Computed values

Within DFT-PBEsol, monoclinic GaSi3C3N (Pm) is found to have a ΔH_f of -0.38 eV/atom.
cubic MgNiCuSn (F-43m) was studied in BEEF-vdW, where its ΔH_f equals -0.17 eV/atom.